First-principles data

We ran r²SCAN on La5ScAg6 (space group Immm) and found that its resistivity times mean free path along worst axis is 21.2 ×10⁻¹⁶ Ω m².
When V₄AuSnC₂ (space group P6̄m2) is calculated with r²SCAN, the resistivity times mean free path along worst axis is 39.4 ×10⁻¹⁶ Ω m².
When Sc2NiZn (space group P4/mmm) is calculated with r²SCAN, the resistivity times mean free path along worst axis is 11.0 ×10⁻¹⁶ Ω m².
We ran r²SCAN on Mg3RhBi (space group Pm) and found that its resistivity times mean free path along worst axis is 56.0 ×10⁻¹⁶ Ω m².
We ran r²SCAN on Ag₂Au₄Zn₅ (space group C2/m) and found that its resistivity times mean free path along worst axis is 13.9 ×10⁻¹⁶ Ω m².
When Ti2Mn3Sb2 (space group R3m) is calculated with r²SCAN, the resistivity times mean free path along worst axis is 44.0 ×10⁻¹⁶ Ω m² and the spin polarisation of current is -2 %.
When Ti₄AlC₂Se (space group P6̄m2) is calculated with r²SCAN, the resistivity times mean free path along worst axis is 63.1 ×10⁻¹⁶ Ω m².
We ran r²SCAN on Sc₃ZrAs₄ (space group Cmmm) and found that its resistivity times mean free path along worst axis is 22.9 ×10⁻¹⁶ Ω m².